Computed values

DFT (r2SCAN) predicts that the 24 In atoms in non-crystalline InGaZnO4 (defect-free quenched configuration #7) (remark: not checked against measurements; a learned potential made the glass) has an initial-state ΔBE(In 1s), avg. of the 12 atoms bonded to 5 O vs. avg. of all In of 0.10 eV and an initial-state ΔBE(In 1s), avg. of the 10 atoms bonded to 6 O vs. avg. of all In of -0.10 eV.